Stillinger-Weber (force field) run on Zn3SeTe2 (Cc) finished: K_0 = 69 GPa
MACE-MPA-0 (machine-learned potential) run on rhombohedral UAu2Sn (R-3m), gallium atom occupying a tin lattice site (Ga(Sn)), 1 out of 8 finished: substitutional energy = 0.07 eV